Computed values

compound; symmetry; system; method; result
H2V2O5; C2/m; (100) slab, film thickness 6.0 Å; DFT-PBEsol; "electronic density of states near the Fermi level (within about 0.2 eV) 0.349 states/eV per atom; electron spin polarization in an energy window around EF 95.50 %; maximum spin magnetic moment on a single atom 0.779 μB"
LaIr2B2C; I4/mmm; (100) surface, 5.8 Å film; DFT-r2SCAN; electronic density of states near the Fermi level (within about 0.2 eV) 0.373 states/eV per atom
Pd3Au; I4/mmm; (100) surface, 9.8 Å film; DFT-HSE06; electronic density of states near the Fermi level (within about 0.2 eV) 0.785 states/eV per atom
Sn3Ge5C2; Imm2; -; rev-vdW-DF2; "electronic density of states near the Fermi level (within about 0.2 eV) 0.174 states/eV per atom; G_Hill 31.28 GPa; Young's modulus (Voigt–Reuss–Hill average) 80.69 GPa; VRH Poisson's ratio 0.290; empirically estimated Vickers hardness 4.723 GPa; aggregate compressional wave velocity VP 4.364 km/s"